We ran WC on NiAgCu2 in P2/m and found that its DOS within ~0.2 eV of EF is 0.544 states/eV per atom and its mean Fermi speed is 4.758 10⁵ m/s.

We ran GGA-PBEsol on YMn2Hg in R3m (remark: doubtful) and found that its DOS within ~0.2 eV of EF is 1.026 states/eV per atom, its mean Fermi speed is 1.851 10⁵ m/s, its degree of spin polarisation around EF is -27.84 % and its maximum spin magnetic moment on a single atom is 2.560 μB.

We ran r2SCAN+SOC on In4AlN2Sb3 in R3m (constrained to the In4AlN2As3 lattice) (remark: doubtful) and found that its DOS within ~0.2 eV of EF is 0.155 states/eV per atom.

We ran BEEF-vdW on ordered SrNiSi2.5Ge0.5 in Amm2 (pressurized to 4 GPa) and found that its DOS within ~0.2 eV of EF is 0.315 states/eV per atom.

We ran WC on Ru7Al2 in P-3m1 and found that its DOS within ~0.2 eV of EF is 0.942 states/eV per atom, its degree of spin polarisation around EF is -15.05 % and its maximum spin magnetic moment on a single atom is 0.973 μB.

When Cu4Sn in I4/m (biaxial ε∥ = +1.6%, (001) plane) is calculated with HSE06, the DOS within ~0.2 eV of EF is 0.193 states/eV per atom and the mean in-plane stress (negative in compression) is 0.194 GPa.

When ScTiP2 in I41/amd is calculated with GGA-PBEsol, the DOS within ~0.2 eV of EF is 0.426 states/eV per atom, the G_Hill is 77.58 GPa, the isotropic Young's modulus in the Voigt–Reuss–Hill (VRH) scheme is 192.6 GPa, the elastic stiffness coefficient c11 is 304.7 GPa, the elastic stiffness coefficient c12 is 31.92 GPa and the elastic stiffness coefficient c13 is 35.78 GPa.

We ran r²SCAN on Mg3InN in Pm-3m and found that its DOS within ~0.2 eV of EF is 0.273 states/eV per atom, its G_Hill is 50.52 GPa, its isotropic Young's modulus in the Voigt–Reuss–Hill (VRH) scheme is 124.7 GPa, its elastic stiffness coefficient c11 is 123.4 GPa, its elastic stiffness coefficient c12 is 55.50 GPa and its elastic stiffness coefficient c44 is 65.97 GPa.

We ran r2SCAN+SOC on CoPdZn2N in P4/mmm and found that its DOS within ~0.2 eV of EF is 0.509 states/eV per atom.

We ran HSE06 on Ti2VPt in P4/mmm and found that its DOS within ~0.2 eV of EF is 0.649 states/eV per atom, its mean Fermi speed is 4.353 10⁵ m/s, its G_Hill is 61.93 GPa, its isotropic Young's modulus in the Voigt–Reuss–Hill (VRH) scheme is 167.4 GPa, its elastic stiffness coefficient c11 is 235.6 GPa and its elastic stiffness coefficient c12 is 193.9 GPa.

We ran PBEsol+SOC on YVCu2Te4 in P2/m and found that its DOS within ~0.2 eV of EF is 0.552 states/eV per atom, its maximum spin magnetic moment on a single atom is 2.204 μB and its largest single-atom μ_orb (magnitude) is 0.044 μB.

We ran GGA-PBEsol on BaLaAu2Zn2 in P-3m1 and found that its DOS within ~0.2 eV of EF is 0.635 states/eV per atom, its G_Hill is 17.57 GPa, its isotropic Young's modulus in the Voigt–Reuss–Hill (VRH) scheme is 47.79 GPa, its elastic stiffness coefficient c11 is 97.11 GPa, its elastic stiffness coefficient c12 is 61.95 GPa and its elastic stiffness coefficient c13 is 41.06 GPa.

We ran HISS on ordered ScAl0.5In0.5 in Fm-3m (constrained to the Sc2ZnIn lattice) and found that its DOS within ~0.2 eV of EF is 0.388 states/eV per atom and its mean Fermi speed is 4.553 10⁵ m/s.

When Mg2LaZn3 in P6/mmm is calculated with AM05, the DOS within ~0.2 eV of EF is 0.456 states/eV per atom.

When CoNiGeSi in Pmn21 is calculated with r²SCAN (remark: doubtful), the DOS within ~0.2 eV of EF is 0.307 states/eV per atom.

We ran HISS on Ir4Ni in R-3m and found that its DOS within ~0.2 eV of EF is 0.645 states/eV per atom.

When SrLaAu2P2 in P-3m1 (constrained to the SrLaPt2P2 lattice) is calculated with PBEsol+SOC, the DOS within ~0.2 eV of EF is 0.361 states/eV per atom.

We ran optB88-vdW on D019 Ti3Sn and found that its DOS within ~0.2 eV of EF is 1.147 states/eV per atom.

When TiNb7 in P4/mmm is calculated with HSE06, the DOS within ~0.2 eV of EF is 1.257 states/eV per atom.

When AlBNP in Pmm2 is calculated with HISS, the DOS within ~0.2 eV of EF is 0.136 states/eV per atom.

We ran r²SCAN on NiRu3Co4 in C222 and found that its DOS within ~0.2 eV of EF is 1.051 states/eV per atom, its degree of spin polarisation around EF is -12.97 % and its maximum spin magnetic moment on a single atom is 1.956 μB.

When MoPt in P4/mmm is calculated with HISS, the DOS within ~0.2 eV of EF is 0.557 states/eV per atom and the mean Fermi speed is 5.837 10⁵ m/s.

We ran r²SCAN on Y3InO in Pm-3m and found that its DOS within ~0.2 eV of EF is 0.591 states/eV per atom, its G_Hill is 50.64 GPa, its isotropic Young's modulus in the Voigt–Reuss–Hill (VRH) scheme is 127.3 GPa, its elastic stiffness coefficient c11 is 151.7 GPa, its elastic stiffness coefficient c12 is 54.86 GPa and its elastic stiffness coefficient c44 is 52.18 GPa.

When RuB2 in Pmmn is calculated with r2SCAN+D3(BJ)+SOC, the DOS within ~0.2 eV of EF is 0.192 states/eV per atom.

We ran GGA-PBEsol on LuScZnIn in I4/mmm (+3% biaxial strain in (110), no Poisson relaxation) and found that its DOS within ~0.2 eV of EF is 0.752 states/eV per atom, its E(ε) − E(0) is 17.60 meV atom⁻¹ and its mean in-plane stress (negative in compression) is 4.213 GPa.

We ran HSE06 on V2S3 in R-3c (pressurized to 4 GPa) and found that its DOS within ~0.2 eV of EF is 0.192 states/eV per atom.

We ran r²SCAN on Hf3NbC2N2 in P-6m2 (constrained to the Hf3ZrC2N2 lattice) and found that its DOS within ~0.2 eV of EF is 0.237 states/eV per atom.

When ScNi4Cu in F-43m (at 2 GPa) is calculated with HSE06, the DOS within ~0.2 eV of EF is 0.438 states/eV per atom.

We ran OFR2 on NbTa2Ge2Si4 in C222 and found that its DOS within ~0.2 eV of EF is 0.361 states/eV per atom.

When Ta2NbN3 in Cm is calculated with HSE06, the DOS within ~0.2 eV of EF is 0.024 states/eV per atom.

We ran LDA on YScAg4 in C2/m (biaxial ε∥ = +1.5%, (010) plane) and found that its DOS within ~0.2 eV of EF is 0.407 states/eV per atom, its E(ε) − E(0) is 3.118 meV atom⁻¹ and its mean in-plane stress (negative in compression) is 1.729 GPa.

When In7Sn2 in P-31m is calculated with r2SCAN+SOC (remark: doubtful), the DOS within ~0.2 eV of EF is 0.442 states/eV per atom.